DFT results

crystal, space group, theory, remark, energy of mixing from ZrO2 and SnO2 in the P42/nmc structure [meV/atom]
ZrSnO₄, #88, HSE06 hybrid DFT, doubtful: the cell and its end members may not have kept one structure, -23.57